crystal	space group	case	theory	remark	trap depth E$_{c}$ − E$_{t}$ (+3/+4) [eV]
ZnInGaO$_{4}$	R3m, #160	Ti interstitial	HSE06 hybrid DFT	a lower state may be missing; less sure for a partly filled d or f shell; the host's gap may be too narrow; the guest may have taken a host atom's site; this method missed its lab check	0.56